Computed values

Task: estimate the optPBE-vdW result for a (010)-oriented surface of TiNiLa2O6 (P21/c) (film thickness 11.1 Å) (remark: doubtful).
Answer: largest spin moment on one atom 1.512 μB

Task: estimate the r2SCAN+rVV10 result for a Cd-on-Pd substitution (CdPd) in PdBe12 (I4/mmm) (1/4 substitution).
Answer: density of states within about 0.4 eV of the Fermi level 0.194 states/eV per atom